Calculated properties

Task: estimate the PET-OMat-S (machine-learned potential) result for CrTi2HfN4 (space group Cmmm) (+1% uniaxial strain along [010]).
Answer: volume per atom 10 Å³/atom